Simulation summary

crystal & space group & functional & compression modulus [GPa] \\
\hline
trigonal HfZr2CN2 & P-3m1 & MACE-MPA-0 (machine-learned potential) & 260 \\